Calculated properties

ωB97X-D3(BJ) gives the vapor-phase ligand metathesis of WH(CH<sub>3</sub>)<sub>5</sub> with AlH<sub>3</sub> giving WH<sub>2</sub>(CH<sub>3</sub>)<sub>4</sub> and AlH<sub>2</sub>(CH<sub>3</sub>) a d(W–H) of the new bond in the first product of 1.68 Å, a W-H Mayer BO (bond formed, product 1) of 0.92, a charge on W in the first product from Hirshfeld population analysis of 0.54 e, an Al-C distance (new bond, second product) of 1.95 Å, an Al-C Mayer BO (bond formed, product 2) of 1.07 and a q(Al) (Hirshfeld, second product) of 0.52 e.